When a surface Al atom (bonded to 6 Ni and 4 Al, and to Zn of the adsorbate; level with the adsorbate-free surface's top heavy atom; one of 2 alike) beside intact adsorbed ZnMe2 on bare NiAl(110) surface (areal coverage of 1.08 per square nanometer) is calculated with RPBE ΔSCF on r2SCAN+rVV10 geometries (remark: its lab check passed, but had no case like this; its calibration, in a metal, may not carry over; at best metastable, as a reacted form is lower), the E_B(Al 2p3/2) (E_F = 0, calibrated to one experimental line) is 72.47 eV.